{"formula": "amorphous InGaZnO_x (In/Ga/Zn molar ratio 3/2/1)", "case": "O atom (bonded to 3 In and 1 Ga at 1.87 to 2.37 Å), non-defective cell, melt-quench realization 6", "xc": "r²SCAN", "remark": "such values missed their lab check; a learned potential made the glass", "oxygen-17 quadrupolar coupling C_Q [MHz]": 3.00, "η_Q": 0.50}
{"formula": "amorphous In-Ga oxide (In:Ga = 1:2)", "case": "O atom (bonded to 1 In and 2 Ga; 3.60 Å from the defect) at an O vacancy holding one H (charge -1; as H on metal; the missing O was bonded to 1 In and 2 Ga; nearest metals Ga at 1.5 Å, In at 1.6 Å, Ga at 2.3 Å, Ga at 3.3 Å and In at 3.4 Å)", "xc": "r²SCAN", "remark": "such values missed their lab check; a learned potential made the glass; metals trap two of the electrons, and in HSE06 such forms are almost never as stable as charge +1", "oxygen-17 quadrupolar coupling C_Q [MHz]": 5.40, "η_Q": 0.45}
{"formula": "amorphous Ga-Zn-O with Ga:Zn = 1:2", "case": "O atom (bonded to 4 Zn; 3.74 Å from the defect) at an O vacancy (charge +2; the missing O was bonded to 1 Ga and 3 Zn; nearest metals Ga at 2.1 Å, Zn at 2.3 Å, Zn at 2.4 Å, Zn at 2.5 Å and Zn at 3.2 Å)", "xc": "r²SCAN", "remark": "such values missed their lab check; a learned potential made the glass", "oxygen-17 quadrupolar coupling C_Q [MHz]": 2.56, "η_Q": 0.17}
{"formula": "amorphous Ga-Zn oxide (Ga:Zn = 1:5)", "case": "O atom (bonded to 4 Zn at 1.87 to 2.05 Å), defect-free, quenched sample 7", "xc": "HSE06 on r²SCAN geometries", "remark": "such values missed their lab check; a learned potential made the glass", "oxygen-17 quadrupolar coupling C_Q [MHz]": 2.76}